When tetragonal hafnium molybdenum oxide HfMoO4 in I41/amd, tetragonal is calculated with DFT (r2SCAN), the lattice constant a is 4.994 angstrom and the unit-cell parameter c is 9.993 angstrom.

We ran DFT (r2SCAN) on B at the C position in tetragonal BeCN2 in I-4m2, tetragonal (1/9 substitution) and found that its lattice constant a is 2.959 angstrom, its unit-cell parameter c is 8.640 angstrom, its mean dopant–neighbour distance over the 2 closest atoms is 1.319 angstrom and its change in average atomic volume is 0.097 %.

When rhombohedral Ge2Te3 in R-3m, rhombohedral is calculated with r²SCAN+rVV10, the lattice constant a is 3.992 angstrom, the ρ is 6.405 g/cc and the mean nearest-neighbor separation is 2.825 angstrom.

We ran r²SCAN+rVV10 on monoclinic molybdenum bromide MoBr4 in C2/m, monoclinic and found that its lattice constant a is 12.20 angstrom, its lattice parameter b is 6.928 angstrom and its unit-cell parameter c is 8.612 angstrom.

When Mn substituting for Cu in chalcopyrite CuGaTe2 in I-42d (1 in 8) is calculated with DFT (r2SCAN), the lattice constant a is 6.072 angstrom, the unit-cell parameter c is 12.09 angstrom, the mean dopant–neighbour distance over the 4 closest atoms is 2.677 angstrom and the change in average atomic volume is 1.873 %.

When Ge2SSe in P3m1 is calculated with DFT (PBEsol), the lattice constant a is 3.840 angstrom and the unit-cell parameter c is 19.35 angstrom.

When Ti at the Zr position in monoclinic lanthanum zirconium telluride LaZrTe3 in C2/m, monoclinic (1/6 substitution) is calculated with DFT (r2SCAN), the lattice constant a is 15.78 angstrom, the lattice parameter b is 4.208 angstrom, the unit-cell parameter c is 11.62 angstrom, the mean dopant–neighbour distance over the 6 closest atoms is 2.908 angstrom and the change in average atomic volume is -0.338 %.

When Hg at the Au position in triclinic Au-Cu compound Au2Cu13 in P-1, triclinic (1/4 substitution) is calculated with DFT (r2SCAN), the lattice constant a is 5.774 angstrom, the lattice parameter b is 5.848 angstrom, the unit-cell parameter c is 6.386 angstrom, the mean dopant–neighbour distance over the 12 closest atoms is 2.672 angstrom and the change in average atomic volume is 0.755 %.

We ran DFT (r2SCAN) on In at the Al position (5-fold site) in monoclinic Ti-Co-Cu-Al compound Ti2CoCu3Al2 in Pm, monoclinic (doped with 12.5% indium) and found that its lattice constant a is 5.681 angstrom, its lattice parameter b is 3.268 angstrom, its unit-cell parameter c is 5.860 angstrom, its mean dopant–neighbour distance over the 5 closest atoms is 2.650 angstrom and its change in average atomic volume is 1.650 %.

When In2Al6As7Sb in P3m1 is calculated with DFT (r2SCAN), the lattice constant a is 4.111 angstrom and the unit-cell parameter c is 27.26 angstrom.

When monoclinic yttrium scandium nitride YScN2 in C2/m, monoclinic is calculated with DFT (r2SCAN), the lattice constant a is 10.50 angstrom, the lattice parameter b is 4.733 angstrom and the unit-cell parameter c is 9.390 angstrom.

When rhombohedral SnGe3C6 in R3m, rhombohedral is calculated with r²SCAN+rVV10, the lattice constant a is 2.932 angstrom, the unit-cell parameter c is 46.99 angstrom, the ρ is 5.822 g/cc, the mean nearest-neighbor separation is 1.832 angstrom and the mean shortest distance from C to any other atom is 1.580 angstrom.

We ran DFT (r2SCAN) on Cl at the O position (site 3 of 3) in monoclinic ruthenium oxide Ru2O5 in C2/c, monoclinic (1/20 substitution) and found that its lattice constant a is 12.34 angstrom, its lattice parameter b is 4.773 angstrom, its unit-cell parameter c is 5.321 angstrom, its mean dopant–neighbour distance over the 3 closest atoms is 2.279 angstrom and its change in average atomic volume is 4.447 %.

We ran r²SCAN+rVV10 on SnGeSe2 in P21/c and found that its lattice constant a is 7.919 angstrom, its lattice parameter b is 4.579 angstrom, its unit-cell parameter c is 11.29 angstrom, its ρ is 5.669 g/cc, its mean nearest-neighbor separation is 2.608 angstrom and its interaxial angle β in the conventional cell is 91.05 deg.

When trigonal lithium thallium gallium fluoride LiTl2GaF6 in P-3m1, trigonal is calculated with hybrid DFT (HSE06), the lattice constant a is 6.036 angstrom, the unit-cell parameter c is 5.084 angstrom, the ρ is 6.206 g/cc, the mean nearest-neighbor separation is 2.137 angstrom and the minimum interatomic distance is 1.897 angstrom.

When Cu at the Mg position in cubic magnesium titanium carbide MgTi3C in Pm-3m, cubic (1/7 substitution) is calculated with DFT (r2SCAN), the lattice constant a is 4.229 angstrom, the mean dopant–neighbour distance over the 12 closest atoms is 2.919 angstrom and the change in average atomic volume is -1.277 %.

We ran DFT (PBEsol) on trigonal copper tin antimonide CuSnSb in P3m1, trigonal and found that its lattice constant a is 4.074 angstrom, its unit-cell parameter c is 4.674 angstrom, its ρ is 7.514 g/cc, its mean nearest-neighbor separation is 2.617 angstrom and its minimum interatomic distance is 2.586 angstrom.

We ran DFT (r2SCAN) on Li at the Nb position in A15 Nb3Te (1/24 substitution) and found that its lattice constant a is 5.264 angstrom, its mean dopant–neighbour distance over the 14 closest atoms is 3.057 angstrom and its change in average atomic volume is -0.307 %.

When tetragonal potassium nickel chloride K2NiCl4 in I4/mmm, tetragonal is calculated with DFT (r2SCAN), the lattice constant a is 4.834 angstrom, the unit-cell parameter c is 15.38 angstrom, the ρ is 2.575 g/cc, the mean nearest-neighbor separation is 2.614 angstrom and the minimum interatomic distance is 2.407 angstrom.

We ran HSE06+D3 on monoclinic TiSn3S7Se in Pm, monoclinic and found that its lattice constant a is 6.059 angstrom, its lattice parameter b is 3.604 angstrom, its unit-cell parameter c is 12.59 angstrom, its ρ is 4.271 g/cc, its mean nearest-neighbor separation is 2.513 angstrom and its interaxial angle β in the conventional cell is 90.82 deg.

When Au at the Ni position in tetragonal V-Ni compound VNi in P4/nmm, tetragonal (1/16 substitution) is calculated with DFT (r2SCAN), the lattice constant a is 2.965 angstrom, the unit-cell parameter c is 5.474 angstrom, the mean dopant–neighbour distance over the 14 closest atoms is 2.716 angstrom and the change in average atomic volume is 1.992 %.

We ran DFT (r2SCAN) on Sc3Zn4Al2 in C2/m and found that its lattice constant a is 9.919 angstrom, its lattice parameter b is 4.336 angstrom, its unit-cell parameter c is 8.203 angstrom, its ρ is 4.732 g/cc, its mean nearest-neighbor separation is 2.628 angstrom and its interaxial angle β in the conventional cell is 116.4 deg.

We ran r²SCAN+D3(BJ) on Bi3Sb3Se2Te7 in P3m1 and found that its lattice constant a is 4.282 angstrom and its unit-cell parameter c is 30.71 angstrom.

We ran DFT (r2SCAN) on tetragonal Ag-Al compound Ag4Al3 in I4/mmm, tetragonal and found that its lattice constant a is 2.859 angstrom, its unit-cell parameter c is 28.25 angstrom, its ρ is 7.370 g/cc, its mean nearest-neighbor separation is 2.797 angstrom and its minimum interatomic distance is 2.775 angstrom.